rhombohedral VO in R-3 was studied in r²SCAN, where its bulk modulus equals 159 GPa. MnCo3 in Cmcm was studied in r²SCAN, where its shear modulus equals 105 GPa and its Young's modulus equals 265 GPa. LiTaW3Si8N16 in R3m was studied in r²SCAN, where its bulk modulus equals 118 GPa. rhombohedral InSbTeSe2 in R3m (temperature: 900, bands: hse06, carriers: holes, doping: 19) was studied in strained cells' levels (r2SCAN, without spin-orbit coupling), where its holes' deformation potential equals 2.6 eV.